Calculated properties

Calculations on the elementary step Co(CO)* → CO* + Co* on an Si-terminated CoSi₂(111) slab carrying 16.1 preadsorbed Si per nm² (simulation cell of 1.12 nm² in the surface plane) with optB88-vdW//rev-vdW-DF2 (remark: the same calculation in rev-vdW-DF2 missed its lab check on clean surfaces' barriers; the saddle has no imaginary mode on a rigid slab; the top lies below the separated reactants or products) yield a coverage-induced shift of the transition-state energy from its clean-surface value, both relative to the gas phase of 0.93 eV. Calculations on the reaction Ir(CH2CHCHCH2)(Cp)* → Ir(CH2CHCCH2)(Cp)* + H* on Ir(211) precovered with 1.6 (Cp) per nm² (1.82 nm² cell) with RPBE//rev-vdW-DF2 (remark: the clean surface was searched harder than the layer; it binds differently on the clean surface) yield a coverage-induced shift of the transition-state energy from its clean-surface value, both relative to the gas phase of 0.75 eV. With RPBE//rev-vdW-DF2, we obtain for the elementary step SiH(CH₃)₃* → SiH(CH₃)₂* + CH₃* on Ru(0001) at an O precoverage of 9.8 nm⁻² (simulation cell of 1.02 nm² in the surface plane) (remark: the barrier may be too high, as the path starts above the reactants' lowest state; the layer rearranges into a higher form than its reference, and a lower one may exist; DFT didn't follow the whole path; the clean surface's value is doubtful) a coverage-induced shift of the transition-state energy from its clean-surface value, both relative to the gas phase of -0.10 eV. With optB88-vdW//rev-vdW-DF2, we obtain for the reaction OH* → H* + O* on Si-terminated tetragonal WSi₂(112) precovered with 14.5 O per nm² (simulation cell of 1.24 nm² in the surface plane) (remark: the same calculation in rev-vdW-DF2 missed its lab check on clean surfaces' barriers; the layer has a lower arrangement that the search missed; the surface itself rearranges; the layer rearranges into a lower form than its reference; may include a further rebuilding of the surface) a coverage-induced shift of the transition-state energy from its clean-surface value, both relative to the gas phase of 0.17 eV. With optB88-vdW//rev-vdW-DF2, we obtain for MoO₂F₂(ads) → MoOF₂(ads) + O(ads) on Mo(110) at an Al precoverage of 14.3 nm⁻² (simulation cell of 1.12 nm² in the surface plane) (remark: the same calculation in rev-vdW-DF2 missed its lab check on clean surfaces' barriers; the clean surface was searched harder than the layer) a coverage-induced shift of the transition-state energy from its clean-surface value, both relative to the gas phase of 0.81 eV. Calculations on scission of SiH₃N(CH₃)₂* into N(CH₃)₂* and SiH₃* on Si-terminated TiSi₂ (111) in the C54 structure, precovered with 8.8 Br atoms per nm² (simulation cell of 1.36 nm² in the surface plane) with rev-vdW-DF2 (remark: this method missed its lab check on clean surfaces' barriers; the layer has a lower arrangement that the search missed; the surface itself rearranges; the layer rearranges into a higher form than its reference, and a lower one may exist; the search may have missed a lower arrangement of the layer; may include a further rebuilding of the surface; the layer is metastable; only an estimate, as no saddle converged; it binds differently on the clean surface; the clean surface's value is doubtful) yield a coverage-induced shift of the transition-state energy from its clean-surface value, both relative to the gas phase of 2.23 eV. Calculations on the reaction Ni(iPr-amd)2* → Ni(iPr-amd)* + iPr-amd* on Al/Ni-terminated NiAl(110) precovered with 8.5 H per nm² (1.64 nm² cell, iPr-amd: N,N'-diisopropylacetamidinate) with RPBE//rev-vdW-DF2 (remark: the barrier may be far too high, as the path may not begin at the reactant's lowest pose; the surface itself rearranges; the clean surface was searched harder than the layer; DFT didn't follow the whole path; it binds differently on the clean surface) yield a coverage-induced shift of the transition-state energy from its clean-surface value, both relative to the gas phase of 0.75 eV. Calculations on the reaction Rh(CH2CHCHCH2)(Cp)* → Rh(CH2CHCHCH)(Cp)* + H* on Rh(111) precovered with 1.9 (Cp) per nm² (simulation cell of 1.57 nm² in the surface plane) with rev-vdW-DF2 (remark: this method missed its lab check on clean surfaces' barriers; it binds differently on the clean surface) yield a coverage-induced shift of the transition-state energy from its clean-surface value, both relative to the gas phase of 1.17 eV. With optB88-vdW//rev-vdW-DF2, we obtain for the reaction SiH2I2* → SiH2I* + I* on Si-terminated NbSi2(10-12) precovered with 9.1 Cl per nm² (1.53 nm² cell) (remark: the same calculation in rev-vdW-DF2 missed its lab check on clean surfaces' barriers; the layer has a lower arrangement that the search missed; the surface itself rearranges; counts from the reactant's rearranged layer; the top may be too high, as its layer is in a higher form than the reactant's; the search may have missed a lower arrangement of the layer; may include a further rebuilding of the surface; it binds differently on the clean surface) a coverage-induced shift of the transition-state energy from its clean-surface value, both relative to the gas phase of 3.76 eV. With RPBE//rev-vdW-DF2, we obtain for the reaction SiCl4* → SiCl3* + Cl* on Si-terminated PtSi(011) (axes b < a < c) precovered with 3.8 PF3 per nm² (simulation cell of 1.58 nm² in the surface plane) (remark: the layer has a lower arrangement that the search missed; the barrier may be too high, as the path starts above the reactants' lowest state; the surface itself rearranges; the layer rearranges into a higher form than its reference, and a lower one may exist; it binds differently on the clean surface) a coverage-induced shift of the transition-state energy from its clean-surface value, both relative to the gas phase of 1.41 eV. Calculations on the reaction Sc(Me-amd)3* → Sc(Me-amd)2* + Me-amd* on Al/Sc-terminated Al3Sc(111) precovered with 2.0 Me-amd per nm² (2.03 nm² cell, Me-amd: N,N'-dimethylacetamidinate) with optB88-vdW//rev-vdW-DF2 (remark: the same calculation in rev-vdW-DF2 missed its lab check on clean surfaces' barriers; the layer rearranges into a higher form than its reference, and a lower one may exist; it binds differently on the clean surface) yield a coverage-induced shift of the transition-state energy from its clean-surface value, both relative to the gas phase of 2.43 eV. With rev-vdW-DF2, we obtain for the reaction SiH3SiH2* → SiH3* + SiH2* on Ni-terminated δ-Ni2Si(100) (axes b < a < c) precovered with 13.4 Si per nm² (simulation cell of 1.05 nm² in the surface plane) (remark: this method missed its lab check on clean surfaces' barriers; the surface itself rearranges; the clean surface was searched harder than the layer; the clean surface's value is doubtful) a coverage-induced shift of the transition-state energy from its clean-surface value, both relative to the gas phase of 2.75 eV. With RPBE//rev-vdW-DF2, we obtain for the reaction H2* → 2 H* on Al-terminated Al3Ta(110) precovered with 3.6 N(CH3)2 per nm² (simulation cell of 1.4 nm² in the surface plane) (remark: the saddle is mainly another motion than the bond's breaking; it binds differently on the clean surface) a coverage-induced shift of the transition-state energy from its clean-surface value, both relative to the gas phase of -0.02 eV. Calculations on the surface reaction SiH₃Cl_ad → SiH₂Cl_ad + H_ad on Si-terminated Mo₃Si(110) in the presence of 17.7 coadsorbed F per nm² (simulation cell of 1.35 nm² in the surface plane) with r²SCAN+rVV10//rev-vdW-DF2 (remark: the same calculation in rev-vdW-DF2 missed its lab check on clean surfaces' barriers; the surface itself rearranges; the layer rearranges into a higher form than its reference, and a lower one may exist; it binds differently on the clean surface) yield a coverage-induced shift of the transition-state energy from its clean-surface value, both relative to the gas phase of 4.51 eV. With rev-vdW-DF2, we obtain for the elementary step Al(CH₃)₃* → Al(CH₃)₂* + CH₃* on RhAl(110) (Al/Rh termination) precovered with 3.0 CH₂CHCH₂ per nm² (simulation cell of 1.01 nm² in the surface plane) (remark: this method missed its lab check on clean surfaces' barriers; the barrier may be too high, as the path starts above the reactants' lowest state; the saddle has no imaginary mode on a rigid slab; the layer rearranges into a higher form than its reference, and a lower one may exist; the clean surface's value is doubtful) a coverage-induced shift of the transition-state energy from its clean-surface value, both relative to the gas phase of 1.15 eV. Calculations on the reaction NiCp(NO)* → Ni(NO)* + (Cp)* on Ni/Si-terminated NiSi(111) precovered with 1.9 (Cp) per nm² (simulation cell of 1.54 nm² in the surface plane) with optB88-vdW//rev-vdW-DF2 (remark: the same calculation in rev-vdW-DF2 missed its lab check on clean surfaces' barriers; the surface itself rearranges; only an estimate, as no saddle converged; the clean surface's cell may differ in width) yield a coverage-induced shift of the transition-state energy from its clean-surface value, both relative to the gas phase of 0.25 eV.